DFT results

[LaF$_2$(H$_2$O)$_6$]⁺ dissolved in water, trigonal dodecahedral, S = 0 / ωB97M-V/SMD//B3LYP-D4 with no outer waters / bond order between lanthanum and fluorine from Wiberg analysis 0.52 / lowest Wiberg index between lanthanum and an aqua ligand 0.20 / max. WBI(La–OH2) 0.23